First-principles data

1. Ti2Co3Ga in P-3m1: WC density of states within about 0.4 eV of the Fermi level 0.657 states/eV per atom, spin polarisation near the Fermi level 32.34 %, largest spin moment on one atom 0.825 μB
2. Al4Pd3PtCa2 in No. 115, neutral C at an interstitial site, 30-site supercell: optPBE-vdW density of states within about 0.4 eV of the Fermi level 0.451 states/eV per atom
3. NbTa3C2 in C2/m: DFT (PBEsol) volume 13.7 Å³/atom
4. Zr3GeO8 in No. 121, La on the Zr site (4-fold site), substitution level 1/6: HSE06 hybrid DFT computed widest gap near the Fermi level 5.062 eV, computed gap between filled and empty levels 0.000 eV, net spin moment of the cell 1 μB, largest spin moment on one atom 0.151 μB
5. rock-salt GaTe in Fm-3m, I substituting for Te, 1 in 16: DFT (PBEsol) density of states within about 0.4 eV of the Fermi level 0.394 states/eV per atom
6. IrAsTe in P213, (001) surface, 9.2 Å film: DFT (PBEsol) surface energy 1.24 J/m2
7. body-centered cubic vanadium, substitutional Zr atom, substitution level 1/32: SevenNet-0 (machine-learned potential) substitution energy 1.44 eV
8. ZnCdSi2As4 in No. 82, Au on the Zn site, substitution level 1/8: r2SCAN+D3(BJ) (remark: doubtful: the moment doesn't fit the electron count, so bands are partly filled on this k-mesh) net spin moment of the cell 0.750 μB, largest spin moment on one atom 0.112 μB
9. PdRa2O3 in No. 71, (010)-oriented surface, 8.2-Å-thick slab: DFT-LDA (remark: doubtful: it includes the strain energy of another functional's geometry) surface energy 0.99 J/m2
10. BiTeO3I in No. 14, Pb on the Bi site, substitution level 1/4: r2SCAN+rVV10 (remark: doubtful: it includes the strain energy of another functional's geometry) substitution energy 1.01 eV
11. sodium azide (NaN3) in No. 12: HSE06 hybrid DFT computed band gap 5.33 eV
12. Al3Co4Ta in No. 139, (100)-oriented surface, 6.1-Å-thick slab: HSE06 hybrid DFT net magnetic moment 0.52 μB/atom